Simulation summary

r2SCAN+D3(BJ) gives a neutral S-on-Hf antisite (site 1 of 2) in Hf2TaS3Se3 (space group P3m1) (36-atom cell) a D(E) averaged from about 0.4 eV below to about 0.4 eV above E<sub>F</sub> of 0.240 states/eV per atom.

DFT (PBEsol) gives In<sub>Zn</sub> (next to 2 Cu, 4 Ir and 6 Zn) in Ir-Cu-Zn compound Ir<sub>2</sub>CuZn<sub>5</sub> (space group I4/mmm) (1 of 20 replaced) a D(E) averaged from about 0.4 eV below to about 0.4 eV above E<sub>F</sub> of 0.368 states/eV per atom.

LAK gives P<sub>Se</sub> in ordered InTe<sub>0.5</sub>Se<sub>0.5</sub> (space group R-3m) (25% P doping) (remark: doubtful: the k-mesh, or the interpolation on it, may be too coarse) a D(E) averaged from about 0.4 eV below to about 0.4 eV above E<sub>F</sub> of 0.355 states/eV per atom.

SOGGA gives B1 ScS a D(E) averaged from about 0.4 eV below to about 0.4 eV above E<sub>F</sub> of 0.519 states/eV per atom.

DFT (PBEsol) predicts that Ba<sub>Sr</sub> in Sr-Mg-Pt-Ga compound SrMgPtGa<sub>2</sub> (space group C2) (1 of 5 replaced) has a D(E) averaged from about 0.4 eV below to about 0.4 eV above E<sub>F</sub> of 0.503 states/eV per atom.

DFT (r2SCAN) gives Mo<sub>Al</sub><sup>×</sup> (next to 7 Al, 3 Cu and 2 Mo) in Ta-Mo-Cu-Al compound TaMoCuAl<sub>8</sub> (space group Cm) (simulation box of 33 atoms) a D(E) averaged from about 0.4 eV below to about 0.4 eV above E<sub>F</sub> of 0.318 states/eV per atom.

optB86b-vdW gives the Ag-Sn compound AgSn<sub>5</sub> (space group Fmmm) a D(E) averaged from about 0.4 eV below to about 0.4 eV above E<sub>F</sub> of 0.457 states/eV per atom.

hybrid DFT (HSE06) gives Al<sub>Si</sub> in TaNiSi (tantalum nickel silicide) (space group R-3m) (1 of 8 replaced) a D(E) averaged from about 0.4 eV below to about 0.4 eV above E<sub>F</sub> of 0.385 states/eV per atom.